hybrid DFT (HSE06) gives ordered MgTe₀.₇₅Se₀.₂₅ (P4̄m2) a largest principal value of the lattice thermal conductivity tensor at room temperature (HSE06, phonon BTE) of 11.97 W m-1 K-1.
DFT (r2SCAN) gives Zr₅TiN₆ (C2/m) a shear elastic modulus of 159 GPa and a Young's modulus E of 398 GPa.